Computed values

Ru (0001), bare, TiCl4 adsorbed on a full inhibitor layer of aniline (bound by aniline → C6H6N* + ½ H2; 1.9 per nm²), A = 1.57 nm² per cell / r²SCAN+rVV10 / shortest adsorbate–surface Cl–Ru distance (Cl of the adsorbate, Ru of the surface) 2.47 Å / shortest adsorbate–surface Ti–Ru distance (Ti of the adsorbate, Ru of the surface) 2.32 Å / z-position of the precursor Ti relative to the top heavy atom of the undisturbed layer 0.0 Å / net QTAIM (Bader) charge of the adsorbed species -0.74 e